1. Ir(111)-(2×2) with 0.25 ML of O in fcc sites, C atom (in C6H5CoO; bonded to H, 2 C and Co; one of 5 alike) of reacted CoCp(CO)2 (split into C6H5CoO (on Ir) and CO (on Ir)), θ = 0.98 nm⁻²: RPBE ΔSCF on r2SCAN+rVV10 geometries (remark: its lab check passed, but had no case like this; other products may be lower) C 1s core-electron binding energy (CEBE) from EF on a scale anchored to one measured line 284.24 eV
2. AuCu3-type YSn3: r2SCAN + spin-orbit coupling + Boltzmann transport (remark: the same calculation in r2SCAN missed its lab check; the phonons aren't converged; the mean free path is too short for Boltzmann transport to be reliable) λ_mfp at 295 K, from ρλ/ρe-ph 2.83 nm, current-weighted electron mean free path at 295 K 3.13 nm
3. bare TiN(100), reaction [C2H5O]* + Hf(NMe2)4 → NMe2* + [C2H5O]Hf(NMe2)3 (Hf(NMe2)4 = tetrakis(dimethylamido)hafnium) at a full inhibitor layer of ethanol (bound by EtOH → C2H5O* + ½ H2; 6.7 per nm²), less one molecule per cell,, 1.78 nm² cell, gas at 10 Pa: transition-state theory on r2SCAN+rVV10 (remark: not checked against measurements; other bonds change too; with estimated vibrations) log10 of net reaction events per site per second at 150 °C, disregarding competing reactions -25.7, log10 of net reaction events per site per second at 250 °C, disregarding competing reactions -22.2, log10 of net reaction events per site per second at 350 °C, disregarding competing reactions -19.8
4. the reaction Ru(cyclo[CCHCHCHCHCH])* → Ru* + cyclo[CCHCHCHCHCH]* on Ru(10-11): RPBE//rev-vdW-DF2 (remark: this method puts whole depositions too far uphill) surface reaction energy ΔE, each adsorbate in its own cell -0.10 eV
5. a 5-atom Nb cluster on monolayer h-BN, lowest heaped or upright form: r2SCAN+rVV10 shortest intracluster Nb–Nb distance 2.20 Å, nearest-neighbour distance to surface N 2.30 Å, total Bader charge of the cluster 0.91 e, Hirshfeld net spin population N↑ − N↓ of the cluster 0.8 μ_B, adhesion energy from a single-point free-cluster reference at the supported geometry (positive if bound) 2.47 eV
6. a free-standing (101) film of 2 cation layers cut from polar orthorhombic (Pmn21) HfO2, indexed on a 3.4 × 5.1 × 3.8 Å cell, bare, faces named by its polarization as cut: r2SCAN+rVV10 (remark: not checked against measurements; the film left that phase as it relaxed, and what it became depends on the search) excess stress per surface in the direction of the 5.09 Å cell edge (positive values tensile) 1.06 N/m, excess stress per surface transverse to the 5.09 Å cell edge (positive values tensile) 1.23 N/m, absolute off-diagonal in-plane component of the excess stress tensor per face, with one axis along the 5.09 Å cell edge 5.13 N/m
7. Si(OEt)4 adsorbed on bare Co(0001), coverage 0.68 × 10¹⁴ cm⁻², molecular state: vdW-DF2 (remark: the same calculation in r2SCAN+rVV10 missed its lab check) Ead (negative values indicate attraction to the surface) -0.86 eV
8. a regular Si-O bond near the interface of amorphous SiO2 on amorphous InGaZnO4, 0.4 Å into the amorphous InGaZnO4 from interface 1, total charge 0, reaction: among the atoms of Si-O + a free H atom, a step that breaks In-O, In-O and Zn-O and forms In-O, Zn-O, Zn-O and O-H: r2SCAN + transition-state theory with a kT/h prefactor (remark: one path at one site in one model; a more direct path may be much lower; not checked against measurements) log10 kf (kf in s⁻¹, ZPE-corrected) at 125 °C 10.1, log10 kf (kf in s⁻¹, ZPE-corrected) at 400 °C 11.5
9. SiOCH model surface of methylated a-SiO2 (2.8 Si-CH3/nm², 1.4 OH/nm²), reaction O-H* + CoCp2 → O-Co(C5H5)* + CpH (CoCp2 = bis(cyclopentadienyl)cobalt), 1.45 nm² of surface per supercell: rev-vdW-DF2//r2SCAN+rVV10 (remark: not checked against measurements; its electronic state is in doubt; one patch of a glass that a learned potential made; the slab may have a lower form) ΔE_rxn (separated reactants → separated products) 1.31 eV, gaseous product desorption energy 1.60 eV
10. 4H-silicon carbide, Sb-on-Si substitution (Sb_Si), 4H phase, defect on the Si h site, charge state +1, without free-carrier scattering, orientationally averaged: HSE06 (partly with r2SCAN force constants) + T-matrix and Boltzmann transport (remark: the same calculation in r2SCAN missed its lab check on dopants that give free carriers; the defect's scattering is probably a little low; rough, as it's largely extrapolated to long waves; from a small supercell, whose images affect the defect strongly) kL (300 K, defect conc. 1e21 cm⁻³) 60.8 W/(m K)
11. amorphous In-Ga-Zn oxide (In:Ga:Zn = 4:1:1), O atom (bonded to 2 In and 2 Ga; 2.84 Å from the defect) at an O vacancy holding one H (charge +1; as H on metal; the missing O was bonded to 2 In and 2 Ga; nearest metals Ga at 1.8 Å, Ga at 2.0 Å, In at 2.3 Å, In at 2.4 Å and Ga at 3.4 Å): r2SCAN meta-GGA (remark: not checked against measurements; a learned potential made the glass; without the cell's charged background, about 0.2 eV higher per unit of positive charge; with the core hole its sign may differ) O 1s XPS binding energy shift (initial-state approximation) referenced to the mean of all O sites in the defect-free film 0.78 eV, initial-state contribution to the O 1s binding energy shift, referenced to the same atom with no defect present 0.08 eV
12. wurtzite GaN with La on 8.33% of the cation sites, (0001) film at -2% biaxial strain, one quasi-random Ga44La4N48 cell: r2SCAN+rVV10 (remark: this method missed its lab check) in-plane optical dielectric constant (perpendicular to c) 5.70, extraordinary component of the high-frequency dielectric tensor, E ∥ c 6.00
13. amorphous InGaZnO4 (cooled at 3 K/ps), O atom (bonded to 3 Ga; 3.35 Å from the defect) at interstitial H (charge +1; as a hydroxyl; nearest metals Zn at 2.5 Å, In at 2.6 Å, Ga at 2.9 Å, Zn at 2.9 Å and Zn at 3.1 Å): HSE06 on r2SCAN geometries (remark: such values missed their lab check; a learned potential made the glass; includes a lasting rearrangement of the glass) ¹⁷O NMR quadrupolar coupling parameter C_Q 6.44 MHz
14. GaN (wurtzite), Sc content 58.3% of cation sites, stress-free, Sc28Ga20N48 SQS supercell, one configuration: DFT (PBEsol) (remark: not checked against measurements) kt² 45.3 %
15. SiH3 adsorbed on W(110), slab area 1.14 × 10⁻¹⁴ cm² per cell: rev-vdW-DF2 (remark: lies above a mixture of thinner and denser layers in rev-vdW-DF2) Φ(θ = 1.8 nm⁻²) 4.72 eV, average QTAIM (Bader) charge per adsorbate at 1.8 nm⁻² -0.46 e, Φ(θ = 2.6 nm⁻²) 4.66 eV, average QTAIM (Bader) charge per adsorbate at 2.6 nm⁻² -0.47 e
16. gas-phase ion-pair formation e⁻ + HF → F⁻ + H⁺ + e⁻: r2SCAN-D4//ωB97X-D3(BJ) (remark: not checked against measurements) Eth (thermochemical, 0 K) 16.00 eV